{"compound": "titanium silicide TiSi", "space_group": "Pnma", "system": "Ti-site W (WTi)", "method": "RPBE", "remark": "not checked against measurements", "formation energy above that of the most favorable W site, at the Ti-rich extreme where the formation energy of a native defect falls to zero [eV]": 0.99, "formation energy above that of the most favorable W site, at the Si-rich extreme where the formation energy of a native defect falls to zero [eV]": 0.00, "formation energy relative to the most stable W site, at the midpoint of the chemical potential range [eV]": 0.00}
{"compound": "Al-Zr compound Al₃Zr", "space_group": "I4/mmm", "system": "Al-site W (WAl), Al 4d site, D0_23 structure", "method": "RPBE", "remark": "not checked against measurements", "formation energy above that of the most favorable W site, at the Al-rich extreme where the formation energy of a native defect falls to zero [eV]": 2.23, "formation energy above that of the most favorable W site, at the Zr-rich extreme where the formation energy of a native defect falls to zero [eV]": 0.06, "formation energy relative to the most stable W site, at the midpoint of the chemical potential range [eV]": 0.60}
{"compound": "Al-Nb compound Al₃Nb", "space_group": "I4/mmm", "system": "Nb-site W (WNb), Al3Ti-type structure", "method": "RPBE", "remark": "not checked against measurements", "formation energy above that of the most favorable W site, at the Al-rich extreme where the formation energy of a native defect falls to zero [eV]": 0.00, "formation energy above that of the most favorable W site, at the Nb-rich extreme where the formation energy of a native defect falls to zero [eV]": 0.10, "formation energy relative to the most stable W site, at the midpoint of the chemical potential range [eV]": 0.00}
{"compound": "Ni-Al compound Ni₂Al₃", "space_group": "P3̄m1", "system": "Ni-site W (WNi)", "method": "RPBE", "remark": "not checked against measurements", "formation energy above that of the most favorable W site, at the Ni-rich extreme where the formation energy of a native defect falls to zero [eV]": 1.65, "formation energy above that of the most favorable W site, at the Al-rich extreme where the formation energy of a native defect falls to zero [eV]": 0.76, "formation energy relative to the most stable W site, at the midpoint of the chemical potential range [eV]": 1.20}